| crystal | space group | case | method | remark | result | expt. |
|---|---|---|---|---|---|---|
| FeNaP | P4/nmm, No. 129 | under 1.5 GPa | OFR2 | - | density of states within about 0.2 eV of the Fermi level 0.397 states/eV per atom | - |
| Rh5Au | P4/mmm | - | LDA | - | density of states within about 0.2 eV of the Fermi level 1.350 states/eV per atom | - |
| NbS | P63/mmc, No. 194 | wurtzite starting geometry | HSEsol | doubtful | density of states within about 0.2 eV of the Fermi level 0.777 states/eV per atom | - |
| CdSeTeZn | P4/mmm, No. 123 | - | MS-B86bl | - | density of states within about 0.2 eV of the Fermi level 0.388 states/eV per atom; mean Fermi velocity 4.863 10⁵ m/s | - |
| Al5GePt4 | Cmmm, No. 65 | lattice parameters set to Ru4Al5Ge values | vdW-DF-C09 | - | density of states within about 0.2 eV of the Fermi level 0.249 states/eV per atom | - |
| Cd2PdPt3Y2 | P3m1, No. 156 | - | rev-vdW-DF2 | - | density of states within about 0.2 eV of the Fermi level 0.402 states/eV per atom | - |
| Ni2CoCuIn2 | P3m1 | +3% biaxial strain in the (0001) plane, other dimensions held | r²SCAN | - | density of states within about 0.2 eV of the Fermi level 0.462 states/eV per atom; spin polarisation near the Fermi level -10.31 %; largest spin moment on one atom 1.557 μB | - |
| TiPt3Zn2 | P4/mmm | - | r2SCAN-L | - | density of states within about 0.2 eV of the Fermi level 0.618 states/eV per atom | - |
| Al6CoPt2Ru | P3m1, No. 156 | - | PBEsol | - | density of states within about 0.2 eV of the Fermi level 0.571 states/eV per atom; shear modulus (Hill average) 69.87 GPa; Young's modulus (Hill average) 182.9 GPa; elastic constant C11 245.6 GPa; elastic constant C12 112.2 GPa; elastic constant C13 108.3 GPa | - |
| RbS2V | R-3m, No. 166 | - | PBEsol | - | density of states within about 0.2 eV of the Fermi level 0.979 states/eV per atom; mean Fermi velocity 0.952 10⁵ m/s; spin polarisation near the Fermi level 99.92 %; shear modulus (Hill average) 19.23 GPa; Young's modulus (Hill average) 52.10 GPa; elastic constant C11 83.44 GPa | - |
| BaPt2Sb2 | I4/mmm, No. 139 | - | LDA | - | density of states within about 0.2 eV of the Fermi level 0.420 states/eV per atom | - |
| Zr3CrAl2C2 | P3m1 | on the lattice of Ta3CrAl2C2 | AM05 | - | density of states within about 0.2 eV of the Fermi level 0.534 states/eV per atom | - |
| A15 NiV3 | - | +1.2% isotropic strain within the (001) plane | mBEEF | - | density of states within about 0.2 eV of the Fermi level 1.382 states/eV per atom | - |
| LaCoPbN | P4/nmm | - | N12 | - | density of states within about 0.2 eV of the Fermi level 0.865 states/eV per atom; spin polarisation near the Fermi level -52.15 %; largest spin moment on one atom 0.414 μB | - |
| TiMnFePt | Pmmm | +2.4% uniaxial strain along [001] | MVS | doubtful | density of states within about 0.2 eV of the Fermi level 0.529 states/eV per atom; mean Fermi velocity 2.962 10⁵ m/s; spin polarisation near the Fermi level -73.65 %; largest spin moment on one atom 3.487 μB | - |
| Ta3Pd2 | I4/mmm | +3% biaxial strain in the (100) plane | v2-sregTM | - | density of states within about 0.2 eV of the Fermi level 0.717 states/eV per atom | - |
| Cu4CdAl | C2/m | on the lattice of Cu4ZnAl | HSE06 | - | density of states within about 0.2 eV of the Fermi level 0.212 states/eV per atom | - |
| B2Ir3 | Imma, No. 74 | - | SG4 | - | density of states within about 0.2 eV of the Fermi level 0.355 states/eV per atom | - |
| BiPd2Te | P-6m2, No. 187 | - | r²SCAN | - | density of states within about 0.2 eV of the Fermi level 0.479 states/eV per atom; mean Fermi velocity 6.233 10⁵ m/s; shear modulus (Hill average) 26.15 GPa; Young's modulus (Hill average) 72.25 GPa; elastic constant C11 133.4 GPa; elastic constant C12 96.17 GPa | - |
| PtS3SeTa | P3m1, No. 156 | - | HSE06 | - | density of states within about 0.2 eV of the Fermi level 0.276 states/eV per atom | - |
| Ge2Ga2S5 | P-3m1 | -3.6% biaxial strain in the (0001) plane, other dimensions held | rev-vdW-DF2 | - | density of states within about 0.2 eV of the Fermi level 0.144 states/eV per atom; energy relative to the unstrained cell 26.66 meV/atom; mean in-plane stress, positive in tension -6.555 GPa | - |
| CMoSi2WY2 | Cm, No. 8 | - | SCAN | - | density of states within about 0.2 eV of the Fermi level 0.240 states/eV per atom | - |
| Al6MoNb | P4/mmm, No. 123 | -1.5% axial strain in the [001] direction | rVV10 | - | density of states within about 0.2 eV of the Fermi level 0.515 states/eV per atom; energy relative to the unstrained cell 2.559 meV/atom; uniaxial stress, positive in tension -3.483 GPa | - |
| Al5Co2Ta | I4/mmm, No. 139 | - | HISS+SOC | - | density of states within about 0.2 eV of the Fermi level 0.102 states/eV per atom; shear modulus (Hill average) 130.9 GPa; Young's modulus (Hill average) 312.0 GPa; elastic constant C11 344.3 GPa; elastic constant C12 87.48 GPa; elastic constant C13 89.25 GPa | - |
| Mn3Co3Ni2 | Immm | +3% biaxial strain in the (100) plane | HSE12s | - | density of states within about 0.2 eV of the Fermi level 0.517 states/eV per atom; spin polarisation near the Fermi level -62.78 %; largest spin moment on one atom 3.868 μB | - |
| CoCu2 | P-3m1, No. 164 | - | mBEEF | - | density of states within about 0.2 eV of the Fermi level 0.575 states/eV per atom; mean Fermi velocity 4.927 10⁵ m/s; spin polarisation near the Fermi level -51.73 %; largest spin moment on one atom 1.870 μB | - |
| Ta5Pt | C2/m | - | r2SCAN+SOC | - | density of states within about 0.2 eV of the Fermi level 0.604 states/eV per atom | - |
| B2 MnPd | Pm-3m | - | HSE06 | not the ground state | density of states within about 0.2 eV of the Fermi level 0.391 states/eV per atom; spin polarisation near the Fermi level -27.88 %; largest spin moment on one atom 4.496 μB | MnPd (CuAuI type, P4/mmm): ordered moment = 4.4 μB (for Mn, 298 K, neutron diffraction) |
| Rh2Al2Sn | P-3m1 | - | rev-vdW-DF2 | - | density of states within about 0.2 eV of the Fermi level 0.449 states/eV per atom | - |
| CW | P4/nmm, No. 129 | - | r2SCAN-L | - | density of states within about 0.2 eV of the Fermi level 0.486 states/eV per atom; mean Fermi velocity 6.842 10⁵ m/s | - |
| Hf4Si2CN | P-3m1 | - | HSE06 | - | density of states within about 0.2 eV of the Fermi level 0.287 states/eV per atom; shear modulus (Hill average) 113.9 GPa; Young's modulus (Hill average) 282.8 GPa; elastic constant C11 296.4 GPa; elastic constant C12 103.3 GPa; elastic constant C13 127.9 GPa | - |
| K2N2Cl | C2/m | +1.5% uniaxial strain along [100] | LDA | - | density of states within about 0.2 eV of the Fermi level 0.485 states/eV per atom; energy relative to the unstrained cell 0.297 meV/atom; uniaxial stress, positive in tension 0.257 GPa | - |